Crystal & Case & Method & Remark & Result \\
\hline
Al$_2$O$_3$ (amorphous, F coverage 7.2 nm⁻²) & etch step HF(g) → F (on 1 Al) + H (on 1 O), with the surface's O-Al and O-Al parted (HF splitting its H-F bond, starting over Al and O), 1.11 nm² surface cell & r²SCAN+rVV10 & one patch of a glass that a learned potential made; the surface is metastable, as it has a lower form; charges from the smooth valence density & atoms-in-molecules charge on the reacting aluminum atom in the transition structure 2.50 e; atoms-in-molecules charge on the reacting oxygen atom in the transition structure -1.66 e; atoms-in-molecules charge on the reacting fluorine atom in the transition structure -0.79 e; atoms-in-molecules charge on the reacting hydrogen atom in the transition structure 0.71 e \\
the reaction SiH(CH3)3* → Si(CH3)3* + H* on Mo(110) precovered with 10.7 F per nm² & 1.12 nm² cell & r²SCAN+rVV10//rev-vdW-DF2 & the same calculation in rev-vdW-DF2 missed its lab check on clean surfaces' barriers; the layer has a lower arrangement that the search missed; the layer rearranges into a higher form than its reference, and a lower one may exist; any barrier to entering the layer is left out & transition-state energy referenced to the vapor-phase reactant -0.92 eV \\
O vacancy near the interface of SiO$_2$ on a Si$_{0.75}$Ge$_{0.25}$(001) layer strained to the Si lattice & 0.9 Å into the Si0.75Ge0.25 from interface 1, total charge 0, reaction: Si-Si + H2O → Si-OH + H-Si & HISS & one path at one site in one model; the bonds that change differ from those named; not checked against measurements & reverse barrier 1.63 eV \\
Pca2₁ ZrO$_2$ with 3.12% Zn on cation sites, compensated by vacancies on 1.56% of O sites & (001) film, 0% biaxial strain, Zr$_{31}$ZnO$_{63}$ SQS cell, homogeneous polarization switching via the tetragonal phase & r²SCAN+rVV10 & not checked against measurements & activation barrier for ferroelectric switching 30.5 meV per formula unit; energy of the polarization-reversed state with respect to the starting state, for a fixed dopant arrangement 7.7 meV per formula unit; spontaneous polarization P$_s$ (half the switched charge along c) 49.1 μC cm⁻² \\
amorphous gallium-zinc oxide (1:1 Ga:Zn) & O atom (neighbours Ga at 1.84 Å (which has 4 O), Zn at 1.98 Å (4 O), Zn at 2.04 Å (4 O), Zn at 2.21 Å (4 O)), pristine, quenched model 1, 1 eV broadening, energies calibrated against the measured ZnO peak & r²SCAN with half a core hole & such values missed their lab check; a learned potential made the glass & E$_{onset}$ (O K-edge, σ = 0.25 Mb) 532.57 eV; intensity-weighted mean energy of the O K-edge absorption (528–548 eV) 538.92 eV; energy of the 1st of 2 peaks in the oxygen K-edge X-ray absorption spectrum 536.0 eV; O K-edge absorption peak energy (2nd of 2 peaks) 544.4 eV \\
amorphous GeS2 & reaction S-S + CH3OH → S-OCH3 + H-S of one molecule with one S-S bond, at one 2.06 Å bond picked for a low product, with the attacked S bonded to 1 S and 1 Ge, and the leaving S to 1 S and 1 Ge at an angle of 95° to the bond & r²SCAN on r²SCAN+rVV10 geometries & the same calculation in r2SCAN+rVV10 missed its lab check on reaction energies; a learned potential made the glass & ΔE$_{rxn}$ (vs. free molecule + empty glass, negative = favourable) 0.83 eV \\
amorphous In-Ga-Zn oxide (In:Ga:Zn = 1:2:1) & O atom (bonded to 1 In, 2 Ga and 1 Zn; 2.67 Å from the defect) at an O vacancy holding one H (charge -1; as H on metal; the missing O was bonded to 1 In and 2 Ga; nearest metals Ga at 1.7 Å, Ga at 2.1 Å, Ga at 2.5 Å, In at 3.2 Å and In at 3.4 Å) & r²SCAN & such values missed their lab check; a learned potential made the glass; metals trap two of the electrons, and in HSE06 such forms are almost never as stable as charge +1; includes a lasting rearrangement of the glass & ¹⁷O QCC (C_Q) 1.75 MHz; quadrupole asymmetry parameter η 0.80 \\
Cl-terminated Si$_{0.5}$Ge$_{0.5}$(100)-(2×1) with one Cl per dimer atom & etch step (*GeCl)(*Si)2SiCl + HCl(g) → (*GeCl)(*Si)SiCl2 + *SiH (HCl breaking the Si-Si back bond), reacting Si initially bonded to Cl (2.05 Å), Si (2.34 Å), Si (2.36 Å) and Ge (2.47 Å), breaking the 2.36 Å bond, cell area 1.22 nm² & HSE06-D3(BJ)//r²SCAN+rVV10 & not checked against measurements; one random arrangement of the alloy & adsorption energy E$_{ads}$ before reaction (negative = exothermic) -0.17 eV; relative energy of the product (separated reactants = 0) 0.02 eV \\